DFT results

SiBrCH3(ads) → SiCH3(ads) + Br(ads) on hexagonal MoSi2(10-11) (Si termination)
functional: harmonic transition-state theory on r2SCAN+rVV10//rev-vdW-DF2
remark: the same calculation in rev-vdW-DF2 missed its lab check on barriers; the surface itself rearranges; no saddle, as the path falls straight to the products
log10 of the forward rate constant in s⁻¹ (200 °C): 12.3
log10 of the forward rate constant in s⁻¹ (300 °C): 12.3
log10 of the forward rate constant in s⁻¹ (400 °C): 12.3
log10 of the backward rate constant in s⁻¹ (300 °C, per site at unit coverages): 6.3

the reaction AlClI2* → AlI2* + Cl* on Al-terminated θ-CuAl2(001)
functional: harmonic transition-state theory on r2SCAN+rVV10//rev-vdW-DF2
remark: the same calculation in rev-vdW-DF2 missed its lab check on barriers
log10 of the forward rate constant in s⁻¹ (200 °C): 8.5
log10 of the forward rate constant in s⁻¹ (300 °C): 9.2
log10 of the forward rate constant in s⁻¹ (400 °C): 9.7
log10 of the backward rate constant in s⁻¹ (300 °C, per site at unit coverages): 8.9
log10 of the reaction probability per collision from the gas (300 °C): 0.0

*CH2C(CH)OH → *CH2C(CH)O + *H over Rh(111)
functional: harmonic transition-state theory on optB88-vdW//rev-vdW-DF2
remark: the same calculation in rev-vdW-DF2 missed its lab check on barriers
log10 of the forward rate constant in s⁻¹ (200 °C): 5.2
log10 of the forward rate constant in s⁻¹ (300 °C): 6.5
log10 of the forward rate constant in s⁻¹ (400 °C): 7.5
log10 of the backward rate constant in s⁻¹ (300 °C, per site at unit coverages): 7.1

reaction WOCl4* + SiCl3* → WOCl3* + SiCl4* on the Si-terminated tetragonal WSi2(112) surface
functional: harmonic transition-state theory on r2SCAN+rVV10//rev-vdW-DF2
remark: the same calculation in rev-vdW-DF2 missed its lab check on barriers; a lower path, on which other bonds change too, may exist; the barrier may be far too high, as the path may not begin at the reactant's lowest pose; further bonds break past the saddle
log10 of the forward rate constant in s⁻¹ (200 °C, per site at unit coverages): -16.3
log10 of the forward rate constant in s⁻¹ (300 °C, per site at unit coverages): -11.3
log10 of the forward rate constant in s⁻¹ (400 °C, per site at unit coverages): -7.7

the reaction SiF3I* → SiF2I* + F* on Ni-terminated δ-Ni2Si(100) (axes b < a < c)
functional: harmonic transition-state theory on rev-vdW-DF2
remark: this method missed its lab check on barriers; DFT didn't follow the whole path
log10 of the forward rate constant in s⁻¹ (200 °C): 4.3
log10 of the forward rate constant in s⁻¹ (300 °C): 5.7
log10 of the forward rate constant in s⁻¹ (400 °C): 6.7
log10 of the reaction probability per collision from the gas (300 °C): -4.1

the reaction Mo(CH2CHCH2)4* + O* → Mo(CH2CHCH2)3* + CH2CH(CH2)O* on Mo(110)
functional: harmonic transition-state theory on r2SCAN+rVV10//rev-vdW-DF2
remark: the same calculation in rev-vdW-DF2 missed its lab check on barriers; only an estimate, as no saddle converged
log10 of the forward rate constant in s⁻¹ (200 °C, per site at unit coverages): -12.2
log10 of the forward rate constant in s⁻¹ (300 °C, per site at unit coverages): -8.0
log10 of the forward rate constant in s⁻¹ (400 °C, per site at unit coverages): -5.1
log10 of the backward rate constant in s⁻¹ (300 °C, per site at unit coverages): -30.7

the reaction NbCp(CO)3* → NbCp(CO)2* + CO* on Si-terminated NbSi2(10-12)
functional: harmonic transition-state theory on RPBE//rev-vdW-DF2
remark: the surface itself rearranges; the barrier may be too low, as DFT didn't follow the whole path; the barrier may be far too high, as the path may not begin at the reactant's lowest pose; an earlier saddle may be higher
log10 of the forward rate constant in s⁻¹ (200 °C): 10.3
log10 of the forward rate constant in s⁻¹ (300 °C): 10.8
log10 of the forward rate constant in s⁻¹ (400 °C): 11.2

the reaction TaF2* + H* → TaF* + HF* on Si-terminated TaSi2(10-12)
functional: harmonic transition-state theory on rev-vdW-DF2
remark: this method missed its lab check on barriers; the saddle is only one stage's, and another may be higher; DFT didn't follow the whole path
log10 of the forward rate constant in s⁻¹ (200 °C, per site at unit coverages): -2.4
log10 of the forward rate constant in s⁻¹ (300 °C, per site at unit coverages): 0.3
log10 of the forward rate constant in s⁻¹ (400 °C, per site at unit coverages): 2.3
log10 of the backward rate constant in s⁻¹ (300 °C, per site at unit coverages): 10.0

IrO(CH2CHCHCH2)* dissociation into IrO* and CH2CHCHCH2* on Ir(211)
functional: harmonic transition-state theory on rev-vdW-DF2
remark: this method missed its lab check on barriers; the barrier may be far too high, as the path may not begin at the reactant's lowest pose
log10 of the forward rate constant in s⁻¹ (200 °C): 7.8
log10 of the forward rate constant in s⁻¹ (300 °C): 8.8
log10 of the forward rate constant in s⁻¹ (400 °C): 9.4
log10 of the backward rate constant in s⁻¹ (300 °C, per site at unit coverages): 1.1

formation of surface-bound Al(N(CH3)2)I and N(CH3)2 species from adsorbed Al(N(CH3)2)2I on the (111) face of Al3Sc terminated by aluminum and scandium
functional: harmonic transition-state theory on rev-vdW-DF2
remark: this method missed its lab check on barriers
log10 of the forward rate constant in s⁻¹ (200 °C): 6.7
log10 of the forward rate constant in s⁻¹ (300 °C): 7.8
log10 of the forward rate constant in s⁻¹ (400 °C): 8.6
log10 of the backward rate constant in s⁻¹ (300 °C, per site at unit coverages): 7.4
log10 of the reaction probability per collision from the gas (300 °C): 0.0

the reaction CHCHCHCHCCHC* + O* → CCHCHCHCCHC* + OH* on Ni(111)
functional: harmonic transition-state theory on rev-vdW-DF2
remark: this method missed its lab check on barriers
log10 of the forward rate constant in s⁻¹ (200 °C, per site at unit coverages): 1.6
log10 of the forward rate constant in s⁻¹ (300 °C, per site at unit coverages): 3.7
log10 of the forward rate constant in s⁻¹ (400 °C, per site at unit coverages): 5.1
log10 of the backward rate constant in s⁻¹ (300 °C, per site at unit coverages): 4.6

the reaction Ti(N(CH3)2)3(Cp)* → Ti(N(CH3)2)2(Cp)* + N(CH3)2* on Si-terminated C54-TiSi2(111)
functional: harmonic transition-state theory on RPBE//rev-vdW-DF2
remark: the reactant is unbound in this method, so this means little
log10 of the forward rate constant in s⁻¹ (200 °C): 6.1
log10 of the forward rate constant in s⁻¹ (300 °C): 7.3
log10 of the forward rate constant in s⁻¹ (400 °C): 8.1

the reaction CHCHCHC* + O* → CCHCHC* + OH* on Ru(10-11)
functional: harmonic transition-state theory on optB88-vdW//rev-vdW-DF2
remark: the same calculation in rev-vdW-DF2 missed its lab check on barriers
log10 of the forward rate constant in s⁻¹ (200 °C, per site at unit coverages): -1.2
log10 of the forward rate constant in s⁻¹ (300 °C, per site at unit coverages): 1.3
log10 of the forward rate constant in s⁻¹ (400 °C, per site at unit coverages): 3.1
log10 of the backward rate constant in s⁻¹ (300 °C, per site at unit coverages): 2.7

reaction AlCl* → Al* + Cl* on the Al/Co-terminated CoAl(110) surface
functional: harmonic transition-state theory on RPBE//rev-vdW-DF2
log10 of the forward rate constant in s⁻¹ (200 °C): -1.2
log10 of the forward rate constant in s⁻¹ (300 °C): 1.2
log10 of the forward rate constant in s⁻¹ (400 °C): 2.8
log10 of the backward rate constant in s⁻¹ (300 °C, per site at unit coverages): 9.9
log10 of the reaction probability per collision from the gas (300 °C): 0.0

reaction AlH2(Cp)* → AlH(Cp)* + H* on Al-terminated Al3Ta(110)
functional: harmonic transition-state theory on RPBE//rev-vdW-DF2
log10 of the forward rate constant in s⁻¹ (200 °C): 6.4
log10 of the forward rate constant in s⁻¹ (300 °C): 7.8
log10 of the forward rate constant in s⁻¹ (400 °C): 8.7
log10 of the reaction probability per collision from the gas (300 °C): 0.0

conversion of adsorbed CH2C(O)CHNCH2O and adsorbed oxygen into adsorbed CH2C(O)CHNCHO and adsorbed OH on Cu(111)
functional: harmonic transition-state theory on rev-vdW-DF2
remark: this method missed its lab check on barriers
log10 of the forward rate constant in s⁻¹ (200 °C, per site at unit coverages): 5.8
log10 of the forward rate constant in s⁻¹ (300 °C, per site at unit coverages): 7.1
log10 of the forward rate constant in s⁻¹ (400 °C, per site at unit coverages): 8.0
log10 of the backward rate constant in s⁻¹ (300 °C, per site at unit coverages): 0.9

reaction Ni(acac)* + H* → Ni* + Hacac* on Ni/Si-terminated NiSi(111), Hacac: acetylacetone (enol), acac: acetylacetonate
functional: harmonic transition-state theory on r2SCAN+rVV10//rev-vdW-DF2
remark: the same calculation in rev-vdW-DF2 missed its lab check on barriers; the barrier may be far too high, as the path may not begin at the reactant's lowest pose
log10 of the forward rate constant in s⁻¹ (200 °C, per site at unit coverages): -4.5
log10 of the forward rate constant in s⁻¹ (300 °C, per site at unit coverages): -1.1
log10 of the forward rate constant in s⁻¹ (400 °C, per site at unit coverages): 1.2
log10 of the backward rate constant in s⁻¹ (300 °C, per site at unit coverages): 7.4

the reaction Rh(CH3CH(CH2)CH3)F2* → Rh(CH3CH(CH2)CH3)F* + F* on Al/Rh-terminated RhAl(110)
functional: harmonic transition-state theory on rev-vdW-DF2
remark: this method missed its lab check on barriers; further bonds break past the saddle
log10 of the forward rate constant in s⁻¹ (200 °C): 7.5
log10 of the forward rate constant in s⁻¹ (300 °C): 8.5
log10 of the forward rate constant in s⁻¹ (400 °C): 9.2
log10 of the backward rate constant in s⁻¹ (300 °C, per site at unit coverages): 5.5

CHCHCH(a) → C2H2(a) + CH(a) at the Si-terminated CoSi2(111) surface
functional: harmonic transition-state theory on rev-vdW-DF2
remark: this method missed its lab check on barriers
log10 of the forward rate constant in s⁻¹ (200 °C): -0.7
log10 of the forward rate constant in s⁻¹ (300 °C): 1.6
log10 of the forward rate constant in s⁻¹ (400 °C): 3.3
log10 of the backward rate constant in s⁻¹ (300 °C, per site at unit coverages): 8.0

reaction cyclo[CH2CH2CH2CH2CHCH]* → cyclo[CH2CH2CH2CHCHCH]* + H* on Al-terminated RuAl(100)
functional: harmonic transition-state theory on optB88-vdW//rev-vdW-DF2
remark: the same calculation in rev-vdW-DF2 missed its lab check on barriers
log10 of the forward rate constant in s⁻¹ (200 °C): 6.1
log10 of the forward rate constant in s⁻¹ (300 °C): 7.3
log10 of the forward rate constant in s⁻¹ (400 °C): 8.2
log10 of the backward rate constant in s⁻¹ (300 °C, per site at unit coverages): 5.2
log10 of the reaction probability per collision from the gas (300 °C): -1.9

reaction Ta(N(CH3)2)3(NH2)* → Ta(N(CH3)2)3* + NH2* on N-terminated ε-TaN(10-11)
functional: harmonic transition-state theory on optB88-vdW//rev-vdW-DF2
remark: the same calculation in rev-vdW-DF2 missed its lab check on barriers; a much lower path may exist
log10 of the forward rate constant in s⁻¹ (200 °C): 2.3
log10 of the forward rate constant in s⁻¹ (300 °C): 4.6
log10 of the forward rate constant in s⁻¹ (400 °C): 6.2
log10 of the backward rate constant in s⁻¹ (300 °C, per site at unit coverages): -2.3

CH2NH(ads) → CH2N(ads) + H(ads) on Si-terminated Mo5Si3(110)
functional: harmonic transition-state theory on rev-vdW-DF2
remark: this method missed its lab check on barriers
log10 of the forward rate constant in s⁻¹ (200 °C): -0.7
log10 of the forward rate constant in s⁻¹ (300 °C): 1.8
log10 of the forward rate constant in s⁻¹ (400 °C): 3.6
log10 of the backward rate constant in s⁻¹ (300 °C, per site at unit coverages): -0.3
log10 of the reaction probability per collision from the gas (300 °C): 0.0

the reaction CH3CH2CHC* → CH3CHCHC* + H* on N/Ti-terminated TiN(100)
functional: harmonic transition-state theory on r2SCAN+rVV10//rev-vdW-DF2
remark: the same calculation in rev-vdW-DF2 missed its lab check on barriers
log10 of the forward rate constant in s⁻¹ (200 °C): 1.2
log10 of the forward rate constant in s⁻¹ (300 °C): 3.1
log10 of the forward rate constant in s⁻¹ (400 °C): 4.5
log10 of the backward rate constant in s⁻¹ (300 °C, per site at unit coverages): 8.1

reaction N2* → 2 N* on Al-terminated γ-TiAl(110)
functional: harmonic transition-state theory on optB88-vdW//rev-vdW-DF2
remark: the same calculation in rev-vdW-DF2 missed its lab check on barriers
log10 of the forward rate constant in s⁻¹ (200 °C): 10.5
log10 of the forward rate constant in s⁻¹ (300 °C): 10.9
log10 of the forward rate constant in s⁻¹ (400 °C): 11.3
log10 of the backward rate constant in s⁻¹ (300 °C, per site at unit coverages): -15.9
log10 of the reaction probability per collision from the gas (300 °C): 0.0